According to DFT (r2SCAN), an O atom (bonded to 1 Ga and 2 Zn at 1.80 to 1.96 Å) in reduced-density amorphous InGaZnO4 (ρ = 4.75 g cm⁻³) (defect-free, quenched sample 2) (remark: such values missed their lab check; a learned potential made the glass) has a nuclear quadrupole coupling constant C_Q of ¹⁷O of 4.44 MHz and an EFG asymmetry parameter η of 0.78.